[PBEsol on r2SCAN geometries] (010)-oriented monoclinic HfO2 between two (001)-oriented TiN electrodes with O added at an areal density of 3.7 nm⁻², model's 36 Ti atoms bonded to six N in the electrode in a stack (remark: atoms' shifts narrowly missed their lab check; one small model of the interface): mean initial-state Ti 2p binding energy shift relative to the electrode-interior average = 0.06 eV, minimum initial-state contribution to the Ti 2p binding-energy shift, measured from the mean line inside the electrode = -0.03 eV, highest initial-state Ti 2p chemical shift referenced to the mean peak position inside the electrode = 0.15 eV